Crystal & System & Method & Remark & Result \\
\hline
thermal atomic layer deposition of MoSi$_2$ on the Si-terminated (10$\bar{1}$1) surface of hexagonal MoSi$_2$ using MoI$_4$ followed by SiH$_4$ & doses: 10 Pa for 2 s then 100 Pa for 10 s, with 5 s purges & a mean-field microkinetic model on optB88-vdW//rev-vdW-DF2 (worse than guessing on published processes) & this model missed its lab check; growth from the precursor alone may be false; saturation is unsure, as dense layers rebuild the surface; unlimited, CVD-like growth from an endless supply of gas, with solid MoI2 favoured; the amount may depend on the film's assumed reach & net Mo growth per cycle (200 °C) 20 atoms/nm²; net Si growth per cycle (200 °C) 39 atoms/nm² \\
thermal ALD process for Mo₂N with a MoI₄ dose, then a (CH₃)₂NNH₂ dose, on Mo/N-terminated β-Mo₂N(001) & doses: 10 Pa for 2 s then 100 Pa for 10 s, with 5 s purges & a mean-field microkinetic model on rev-vdW-DF2 (worse than guessing on published processes) & this model missed its lab check; the model lacks some of a nitride's states, so a lack of growth may be false; growth from the precursor alone may be false; saturation is unsure, as dense layers rebuild the surface; by-products leave only because the model's crowding weakens their binding; unlimited, CVD-like growth from an endless supply of gas, with solid C favoured; not yet steady; the outcome rests on a by-product's vapour pressure, which is very unsure & net Mo growth per cycle (400 °C) 0.30 atoms/nm²; net N growth per cycle (400 °C) 0.15 atoms/nm² \\
Mo deposition on the Mo(111) surface by thermal ALD with MoH2Cp2/O$_2$/H$_2$ cycles & doses: 10 Pa for 2 s then 100 Pa for 10 s then 100 Pa for 10 s, with 5 s purges & a mean-field microkinetic model on rev-vdW-DF2 (worse than guessing on published processes) & this model missed its lab check; the precursor already loosens a ligand as it lands; the model has no sink for the precursor's carbon, so any that stays limits growth; saturation is unsure, as dense layers rebuild the surface; self-limited growth & net Mo growth per cycle (300 °C) 2.4 atoms/nm²; net Mo growth per cycle (400 °C) 1.6 atoms/nm² \\